Simulation summary

Crystal; Symmetry; System; Functional; Remark; Result
amorphous Ga-Zn oxide (Ga:Zn = 5:1); -; "Ga atom (neighbours O at 1.78, 1.85, 1.86 and 1.88 Å; nearest metal Ga at 3.05 Å; 2.3 Å from the defect) at an O vacancy holding two H (charge +1; as unbonded H and H on metal; the missing O was bonded to 3 Ga; nearest metals Ga at 1.7 Å, Ga at 2.1 Å, Ga at 2.5 Å, Ga at 3.0 Å and Ga at 3.4 Å)"; LAK on r2SCAN geometries; "a learned potential made the glass; the isotropic part lacks core polarization; this form is never the stable one in HSE06"; "isotropic component of the ⁶⁹Ga hyperfine coupling tensor -115 MHz; smallest-magnitude principal value of the ⁶⁹Ga hyperfine tensor -110 MHz; ⁶⁹Ga HFC tensor principal value of intermediate magnitude -116 MHz; largest-magnitude ⁶⁹Ga A-tensor principal component -118 MHz"
silicon substituted for tungsten at the (103)[010] symmetrical tilt grain boundary in C11b-structured WSi2; -; occupying an W lattice site 2.0 Å away from the interface plane, one antisite in 1.00 nm²; r²SCAN; not checked against measurements; energy change on moving the solute from a substitutional site in bulk WSi2 to the segregation site -1.56 eV
CoSi2; Fm-3m; free-standing 0.75 nm thick (110) film, 4 atomic layers, with 5 N atoms/nm² adsorbed in an ordered layer on the top face, 300 K, current along [001]; RPBE on rescaled r2SCAN geometries; not checked against measurements; "Sharvin conductance per width G_Sh/W at a Fermi-level offset of -0.2 eV 4.36 G₀/nm; Sharvin conductance per width G_Sh/W at a Fermi-level offset of -0.1 eV 4.96 G₀/nm; Sharvin conductance per width G_Sh/W at a Fermi-level offset of +0.1 eV 4.47 G₀/nm; Sharvin conductance per width G_Sh/W at a Fermi-level offset of +0.2 eV 4.27 G₀/nm"
reduced-density amorphous InGaZnO4 (ρ = 5.53 g cm⁻³); -; "Zn atom (neighbours O at 1.93, 1.94 and 2.07 Å; H at 1.76 Å; nearest metal In at 2.84 Å; 1.76 Å from the defect) at interstitial H (charge -1; as H on metal; nearest metals Zn at 1.8 Å, In at 1.9 Å, Zn at 2.5 Å, Ga at 2.8 Å and In at 3.1 Å)"; r²SCAN; "not checked against measurements; a learned potential made the glass; usually not the lowest form at this charge; without the cell's charged background, about 0.2 eV higher per unit of positive charge; with the core hole its sign may differ"; "initial-state Zn 1s core-level binding energy shift relative to the Zn average in the defect-free film 0.09 eV; Zn 1s binding energy shift without final-state effects, relative to the same atom in the absence of the defect -0.46 eV"
gas-phase reaction Mo(NMe2)5 → Mo(NMe2)4 + NMe2; -; -; ωB97M-V//PBE0-D3(BJ); not checked against measurements; "bond dissociation enthalpy at 298 K 108.4 kJ/mol; reaction Gibbs free energy at 298 K and 1 bar 49 kJ/mol; reaction Gibbs free energy at 500 K and 1 bar 11 kJ/mol; reaction Gibbs free energy at 700 K and 1 bar -26 kJ/mol"
gas-phase dissociation GaEt2 → GaEt + C2H5; -; -; CCSD(T)//ωB97X-D3(BJ); not checked against measurements; bond dissociation energy at 0 K 1.23 eV
bond scission CH3CH2OH(a) → CH3CHOH(a) + H(a) on Ru(0001) with an ethylbenzene adlayer of 1.3 molecules/nm²; -; 1.59 nm² cell, PhEt: ethylbenzene; r2SCAN+rVV10//rev-vdW-DF2; "the same calculation in rev-vdW-DF2 missed its lab check on clean surfaces' barriers; any barrier to entering the layer is left out"; transition-state level on the energy profile, with the gas-phase reactant as zero -0.08 eV
amorphous multicomponent oxide with In, Ga and Zn cations in a mole ratio of 3:1:2; -; "O atom (bonded to 2 In and 2 Zn; 2.98 Å from the defect) at interstitial H (charge -1; as a hydroxyl; nearest metals Ga at 2.3 Å, In at 2.7 Å, In at 2.7 Å, Zn at 3.1 Å and In at 3.2 Å)"; r²SCAN; "such values missed their lab check; a learned potential made the glass; metals trap two of the electrons, and in HSE06 such forms are almost never as stable as charge +1; includes a lasting rearrangement of the glass"; "¹⁷O quadrupole coupling constant (C_Q) 3.09 MHz; asymmetry parameter η of the electric field gradient tensor 0.07"
c-CeO2(111) (fluorite, Fm-3m, free-standing slab, 5 cation layers); -; double-sided H2O adsorption, 1 per side per 51 Å² cell; r2SCAN+rVV10; not checked against measurements; energy relative to the bulk cubic (fluorite, Fm-3m) phase and free H2O at 0 K 265.0 meV per cation
amorphous Ga2O3; -; "metal with a share of the trapped electrons at an O vacancy holding one H (charge -1; with two electrons trapped on metals)"; LAK ΔSCF on r2SCAN geometries; "not checked against measurements; a learned potential made the glass; some sites include a lasting rearrangement of the glass; most sites are probably less stable than at charge +1"; 1-standard-deviation spread of the Ga 2p XPS chemical shift over the 22 sites at which that atom is gallium 0.31 eV
the reaction AlH(CH3)F* → AlH(CH3)* + F* on Al-terminated RuAl(100); -; -; rev-vdW-DF2; this method missed its lab check; "activation barrier relative to the adsorbed reactant 1.05 eV; transition-state level on the energy profile, with the gas-phase reactant as zero -1.30 eV"
zinc blende BP; -; point defect Na_i, growth conditions chosen to minimise the dopant's formation energy, Na chemical potential -0.39 eV referenced to the element; r2SCAN with HSE06 band edges; "a lower state may be missing; not checked against measurements"; "formation energy at the VBM for charge state +1 4.62 eV; defect formation energy with E_F halfway between the VBM and CBM 5.61 eV"
initially clean monoclinic ZrO2(-111) with 0.8 O per nm² each replaced by 2 Cl; -; 1.33 nm² supercell; r2SCAN+rVV10; -; "initial mean Bader charge of surface Zr later bonded to 1 added Cl 2.65 e; mean net atomic charge (Bader) after modification, surface Zr with 1 added Cl neighbors 2.64 e; d_bb(Zr–O), mean over intact back bonds, before modification, surface Zr bonded to 1 added Cl 2.168 Å; average length of the unbroken Zr–O back bonds after surface modification, for surface Zr atoms with 1 added Cl attached 2.156 Å"
isolated slab with 8 metal-atom layers built from bulk P42/nmc Hf0.5Zr0.5O2 in the (112) orientation; -; Miller indices referred to a 3.6 × 3.6 × 5.2 Å cell, alternating Hf and Zr planes, 3 O each replaced by 2 F per surface per 37 Å² cell; r2SCAN+rVV10; "not checked against measurements; the film left that phase as it relaxed, and what it became depends on the search"; "excess energy normalised to surface area, averaged over both sides, taking the crystal and free HF and H2O at 0 K as zero -1.168 J/m2; ΔE vs. bulk m-phase (P21/c) and free HF and H2O at 0 K -239.2 meV per cation; size of the vacuum-level shift from one face to the other 0.01 eV"
4H-SiC(11-20) that is otherwise covered with H; -; "reaction SiHCl(g) → SiHCl* (addition to dangling bonds; one Si atom bonds to the bare site) at a bare Si atom, next to an H-covered C atom, in-plane cell area 1.07 nm²"; ωB97M-V//r2SCAN+rVV10; not checked against measurements; energy change on going from the separated reactants to the product -2.18 eV
non-crystalline Ga-Zn oxide of metal composition Ga:Zn = 1:5; -; "O atom (bonded to 1 Ga and 3 Zn; 3.18 Å from the defect) at an O vacancy holding one H (charge -1; as H on metal; the missing O was bonded to 4 Zn; nearest metals Zn at 1.8 Å, Zn at 1.8 Å, Zn at 2.2 Å, Zn at 2.7 Å and Zn at 3.3 Å)"; LAK on r2SCAN geometries; "such values missed their lab check; a learned potential made the glass; metals trap two of the electrons, and in HSE06 such forms are almost never as stable as charge +1"; ¹⁷O quadrupole coupling constant (C_Q) 3.21 MHz
Mo_3 adsorbed on Si(100)-(2×1) with every dimer terminated as NH2–Si–Si–H and all NH2 ends on the same side of the row; -; most stable structure found, including reactions with the surface; PBEsol; "the same calculation in r2SCAN+rVV10 missed its lab check; an atom lies within the surface; it reacts with the surface, and a lower structure may well be missing"; "excess energy per atom relative to the bulk metal 1.73 eV; cohesive energy per atom of the adsorbed cluster, including its bonding to the surface, vs. free atoms (positive = bound) 5.39 eV"
amorphous multicomponent oxide with In, Ga and Zn cations in a mole ratio of 4:2:3; -; "Zn atom (bonded to 4 O; to 3 O without the defect; 2.46 Å from the defect) at interstitial H (charge -1; as a hydroxyl; nearest metals Ga at 2.4 Å, Zn at 2.5 Å, Ga at 2.8 Å, Ga at 2.9 Å and In at 3.0 Å)"; r²SCAN; "not checked against measurements; a learned potential made the glass; it may ionize in a larger cell; metals trap two of the electrons, and in HSE06 such forms are almost never as stable as charge +1; includes a lasting rearrangement of the glass; without the cell's charged background, about 0.2 eV higher per unit of positive charge; with the core hole its sign may differ"; "initial-state Zn 1s core-level binding energy shift relative to the Zn average in the defect-free film -0.05 eV; Zn 1s binding energy shift without final-state effects, relative to the same atom in the absence of the defect -0.91 eV"
non-crystalline In-Zn oxide of metal composition In:Zn = 2:1; -; "In atom (bonded to 5 O; 2.73 Å from the defect) at interstitial H (charge -1; as a hydroxyl; nearest metals In at 2.6 Å, Zn at 2.7 Å, In at 2.7 Å, In at 2.7 Å and Zn at 2.8 Å)"; LAK on r2SCAN geometries; "such values missed their lab check, which had only other elements; a learned potential made the glass; it may ionize in a larger cell; metals trap two of the electrons, and in HSE06 such forms are almost never as stable as charge +1"; ¹¹⁵In quadrupolar coupling constant C_Q -218 MHz
hydroxylated m-HfO2(-111) with 2.3 terminal and 2.3 bridging OH groups per nm²; -; reaction O-H* + RuCp2 → O-Ru(C5H5)* + CpH (first ligand exchange), 1.31 nm² supercell; r2SCAN+rVV10; the reference surface relaxed to a lower form; "ΔZPE‡ (transition state minus adsorbed state) -0.06 eV; ZPE contribution to the saddle-point energy relative to the separated reactants -0.05 eV; change in the pre-reaction adsorption energy on including ZPE 0.01 eV; zero-point energy correction to the reaction energy from the separated reactants to the separated products -0.07 eV"
Ta-site Be in amorphous Ta2N; -; mean across local environments, one per site; PBEsol on r2SCAN geometries; "not checked against measurements; a learned potential made the glass; sites were chosen for an easy hop of the host's atom"; jump barrier into an adjacent tantalum vacancy 0.68 eV
gaseous ZnMe2(SMe2); -; name: (dimethyl sulfide)dimethylzinc; r2SCAN-D4//ωB97X-D3(BJ); not checked against measurements; "VIE 8.21 eV; adiabatic ionisation potential (AIP) 7.44 eV"
gaseous IrO2Cl; -; name: chlorodioxoiridium; B2GP-PLYP-D3(BJ)//ωB97X-D3(BJ); "not checked against measurements; spin-contaminated"; adiabatic ionisation potential (AIP) 10.83 eV
diamond-cubic Ge; -; H_i-H_i associate, global-minimum configuration found for each charge state; DD-r2SCAN; -; "lowest eigenvalue of the elastic dipole tensor in charge state 0 (positive for lattice expansion) 2.8 eV; P_2 (q = 0), elastic dipole tensor eigenvalue with P_1 ≤ P_2 ≤ P_3 (positive for expansion) 3.1 eV; largest eigenvalue of the defect force-dipole tensor at charge 0 (positive when the defect expands the lattice) 3.1 eV"